Computed values

r2SCAN+D3(BJ)-ATM gives the (11-20) surface of CdGa2HfO6 (P-3m1) (3.4 Å film) an ionisation energy of 6.9 eV.
HISS+SOC gives the (010) surface of MgCdZnTe3 (Cm) (4.5 Å film) an electron affinity (EA) of 2.9 eV.
B1WC predicts that PtBrCl2 (C2/c) has a calculated band gap Eg of 2.0 eV.
HSE06+D3(BJ) gives a titanium-for-bismuth substitution in Bi2Ge3O9 (P63/m) (1 in 4) a calculated HOMO-LUMO energy gap ΔEHL of 2.863 eV, a total magnetic moment per cell of 1 μ_B and a maximum site-projected spin moment of 0.857 μ_B.
DFT (PBEsol) gives the (100) surface of HfWO4 (P4/nmm) (7.1 Å film) (remark: doubtful: the cells may differ in a second way, such as a distortion that only some of them made, so their differences needn't come from the stated change) an electronic DOS in a window of about ±0.2 eV centered on the Fermi energy of 0.290 states/eV per atom.
rVV10 gives an ultrathin sheet of 4H-CdBr2 (2 layers) a me* of 0.29 mₑ.
r2SCAN meta-GGA predicts that Fe4Pt5Ni (P4/mmm) has a polycrystalline transverse sound velocity of 2.429 km/s and a Debye temperature ΘD from the average sound velocity of 337.9 K.
HSE06+D3(BJ) gives a tantalum-for-hafnium substitution (site 4 of 4) in ordered HfS1.5Se0.5 (P3m1) (1 in 12) a calculated max. energy gap near EF of 0.653 eV and a calculated HOMO-LUMO energy gap ΔEHL of 0.000 eV.